DFT results

According to HSE06, the (100) surface of YNiSiN (space group P4/nmm) (9.0 Å film) has a WF of 3.52 eV. At the PBEsol level, the (001) surface of TaPt (space group Pmma) (19.9 Å film) shows a surface energy of 2.64 J/m². According to PBEsol, germanium replacing silicon in NpPd₂Si₂ (space group I4/mmm) (substituted fraction x = 1/10) (remark: not the ground state) has a unit-cell parameter a of 4.027 Å, a unit-cell parameter c of 10.26 Å, an average bond length at the dopant site (5 nearest neighbors) of 2.487 Å and a lattice volume change on a per-atom basis of 0.714 %. According to r2SCAN, the (101) surface of Sr3Ti2O6 (space group I4/mmm) (11.5 Å film) has a surface energy of 1.02 J/m². At the LDA level, zirconium replacing hafnium in HfCuAl₂ (space group P4/mmm) (substituted fraction x = 1/8) shows a density of electronic states g(E) within roughly 0.4 eV on either side of the Fermi level of 0.381 states/eV per atom. At the PBEsol+DMFT level, MnNi₂Cu(100) (space group I4/mmm) (film 5.4 angstroms in thickness) shows a maximum long-time d-shell magnetic moment in the paramagnetic phase of 3.825 μ_B and a maximum short-time (τ = 0) d-shell moment of 3.915 μ_B. At the r2SCAN level, a neutral silicon-on-iridium antisite (site 1 of 3) in La₂Ir₃CoSi₄ (space group P4̄m2) (simulation box of 30 atoms) shows a density of electronic states g(E) within roughly 0.4 eV on either side of the Fermi level of 0.426 states/eV per atom. At the PET-OMat-S (machine-learned potential) level, a neutral Mn vacancy in MnNi5P (space group P4/mmm) (28-atom cell, from the pure elements) shows an E_f of 2.28 eV. At the PET-OMAD-S+D3(BJ) (machine-learned potential) level, a sheet of Hf2Zr2S7Se (space group Cm) (1 layer) shows a ΔH_f of -1.50 eV per atom. According to HISS, the (100) surface of BaAg3Sb2 (space group C2/m) (7.9 Å film) has a computed VBM–CBM gap of 0.00 eV. At the PBEsol level, the (100) surface of ScRuCoP2 (space group I-4m2) (7.6 Å film) shows a computed VBM–CBM gap of 0.00 eV. According to r2SCAN, the (100) surface of CdSeO4 (space group Pmn21) (6.6 Å film) has an average nearest-neighbor distance ⟨d_NN⟩ of 1.747 Å, a distance between the top and bottom atomic planes of the slab of 5.860 Å and a minimum atomic pair distance r_min of 1.642 Å.